Simulation summary

[r2SCAN meta-GGA] RuSi [Pm-3m], Ta on Si's site (remark: not checked against measurements; may not be converged with the cell's size): heat of solution of tantalum (references: bulk Ta and bulk Si) = 0.74 eV
[r²SCAN on HSE06 geometries] ferroelectric orthorhombic hafnium oxide, Ti on the Hf site adjacent to H in an interstitial position, charge -2, spin 1/2, about C1 symmetry, nucleus: Ti with 7 O at 2.08 to 2.47 Å, part of the defect and with the most spin (remark: the electron may be partly the host's own): net unpaired spin inside the atomic Voronoi polyhedron = 0.909 electrons
[r²SCAN+rVV10] bare (0001)-oriented Ru, band of the torsion of CH3 bonded to N (the lower in wavenumber of 2 such; 2 modes per cell) at the reacting site after the step Ta(NMe2)5 → Ta(NMe2)4* + NMe2*, 1.0 nm² supercell (remark: not checked against measurements; the product may have lower forms): IR intensity per cell from the dynamic dipole normal to the surface = 0.8 km/mol
[TASK on r²SCAN+rVV10 geometries] short-circuited RuAl(110)/Hf₀.₅Zr₀.₅O₂(001)/RuAl(110) capacitor with a ferroelectric Pca2_1 film, 8 cation planes, ordered alloy, strained CsCl-type RuAl (film lattice), abrupt monodomain, P vs cubic fluorite, +1/2 H per outermost cation at the top interface, P away from the top interface (remark: the same calculation in HSE06 missed its lab check): electron SBH at the interface on the tail side of the polarization vector = 1.81 eV, n-type SBH (polarization into the interface) = 2.05 eV, p-type SBH (polarization away from the interface) = 3.54 eV, depth of the valence-band maximum below the electrode Fermi level (P toward the interface) = 3.30 eV